Computed values

With r2SCAN+rVV10, we obtain for the indium bismuth telluride InBi2Te in No. 164 a bulk modulus B of 26 GPa.
With r2SCAN, we obtain for Na2ZnH2O in Cmc21 a total magnetic moment per atom of 0.00 μB/atom.
Calculations on BrF3 in No. 36 with r2SCAN+rVV10 yield a ρ of 3.81 g cm⁻³, an energy relative to the most stable decomposition products of -27 meV/atom and an energy of cohesion of 1.99 eV per atom.
Calculations on the (11-1) surface of scandium manganese silicide Sc2Mn3Si in No. 5 with r2SCAN yield a specific surface energy of 1.64 J/m^2.
Calculations on the magnesium titanium nitride MgTiN2 in No. 166 with r2SCAN yield a rigidity modulus of 170.2 GPa and a Young's modulus of elasticity of 405 GPa.
With r2SCAN+U, we obtain for Cu2Ni2O5 in Pnnm a ρ of 5.93 g cm⁻³.
With r2SCAN, we obtain for the zinc oxide ZnO in No. 194 a bulk modulus B of 190 GPa. Experiment gives ZnO (zincite, P63mc) a bulk modulus of 141.1 GPa (adiabatic).
Calculations on the gold aluminum silicide Au6AlSi in No. 12 with a learned potential, on a structure that the potential relaxed and DFT didn't yield a volume of the MLFF-optimized structure without DFT optimization of 16.92 Å³/atom, a ΔEf with both energy and relaxation from an ML potential instead of DFT of -0.059 eV per atom and a MLIP energy above competing phases (MLIP-relaxed structure, no DFT relaxation) of 68 meV/atom.
With r2SCAN+U, we obtain for the cadmium manganese oxide CdMn4O5 in No. 82 a rigidity modulus of 23 GPa and a Young's modulus of elasticity of 65 GPa.
Calculations on the (112) surface of Cd2(SeO3)(SeO4) in No. 8 with r2SCAN yield a specific surface energy of 0.39 J/m^2.
Calculations on the gold sulfide Au4S in No. 2 with r2SCAN+rVV10 yield a cell volume per atom of 19.3 Å³/atom.
Calculations on α-SrMnO3 in No. 194 with r2SCAN+U yield a ρ of 5.42 g cm⁻³ and an energy relative to the most stable decomposition products of -30 meV/atom.